Q: What does r2SCAN+rVV10 give for amorphous (SnO2)0.434(ZnO)0.423(In2O3)0.143 (remark: a learned potential made the glass)?
A: The density (d) is 6.436 g cm⁻³, the Young's modulus (Y) is 112.838 GPa, the mean number of nearest neighbours around a cation is 5.292, the mean bond length is 2.071 Å and the formation energy is -1.721 eV/atom.

Q: What does DFT-r2SCAN give for amorphous Fe66Co14W10P10 (remark: a learned potential made the glass; some cells are partly ordered)?
A: The mass per unit volume is 9.10 g cm⁻³.

Task: estimate the r2SCAN+rVV10 result for amorphous Al0.38B0.37Si0.25O0.953N0.448 (remark: a learned potential made the glass).
Answer: density (d) 2.572 g cm⁻³, Young's modulus (Y) 121.357 GPa, mean number of nearest neighbours around a cation 3.737, mean bond length 1.662 Å and formation energy -2.256 eV/atom

Task: estimate the r2SCAN+rVV10 result for amorphous As29Sb22Te19Se30 (remark: a learned potential made the glass).
Answer: mass per unit volume 5.21 g cm⁻³

Task: estimate the r2SCAN+rVV10 result for amorphous (TiO2)0.71(Ta2O5)0.29 (remark: a learned potential made the glass).
Answer: mass per unit volume 5.89 g cm⁻³

Task: estimate the r2SCAN+rVV10 result for amorphous (SiO2)0.57(Al2O3)0.266(HfO2)0.165 (remark: a learned potential made the glass).
Answer: mass per unit volume 3.55 g cm⁻³

Q: What does r2SCAN+rVV10 give for amorphous As28Ge23Se32S17 (remark: a learned potential made the glass)?
A: The mass per unit volume is 4.01 g cm⁻³.

Q: What does a learned potential give for amorphous (SiO2)0.75(Al2O3)0.25?
A: The mass per unit volume is 2.384 g cm⁻³, the atomic number density is 71.230 atoms/nm³ and the mean cation co-ordination number is 4.099.

Q: What does a learned potential give for amorphous Ge13As7Te28.8Se51.2?
A: The mass per unit volume is 4.605 g cm⁻³, the atomic number density is 30.187 atoms/nm³ and the average coordination number is 2.368.

Q: What does DFT-r2SCAN give for amorphous Co44Fe43B13 (remark: a learned potential made the glass)?
A: The mass per unit volume is 7.97 g cm⁻³.

Q: What does r2SCAN+rVV10 give for amorphous (SiO2)0.65(Al2O3)0.187(B2O3)0.062(BaO)0.1 (remark: a learned potential made the glass)?
A: The density (d) is 2.738 g cm⁻³, the Young's modulus (Y) is 70.561 GPa, the mean number of nearest neighbours around a cation is 4.218, the mean bond length is 1.815 Å and the formation energy is -3.030 eV/atom.

Q: What does r2SCAN+rVV10 give for amorphous Sb19Ge12Se69 (remark: a learned potential made the glass)?
A: The mass per unit volume is 4.73 g cm⁻³.

Q: What does DFT-r2SCAN give for amorphous Co55Fe22Ga8B15 (remark: a learned potential made the glass)?
A: The mass per unit volume is 8.15 g cm⁻³.

Task: estimate the r2SCAN+rVV10 result for amorphous (HfO2)0.462(TiO2)0.385(La2O3)0.099(SiO2)0.055 (remark: a learned potential made the glass).
Answer: mass per unit volume 6.68 g cm⁻³

Q: What does r2SCAN+rVV10 give for amorphous Al71Si29 oxynitride with 43% N (remark: a learned potential made the glass)?
A: The density (d) is 3.049 g cm⁻³, the Young's modulus (Y) is 181.250 GPa, the mean number of nearest neighbours around a cation is 4.272, the mean bond length is 1.809 Å and the formation energy is -2.270 eV/atom.

Task: estimate the r2SCAN+rVV10 result for amorphous (TiO2)0.743(Nb2O5)0.138(Sc2O3)0.06(ZrO2)0.06 (remark: a learned potential made the glass).
Answer: mass per unit volume 4.26 g cm⁻³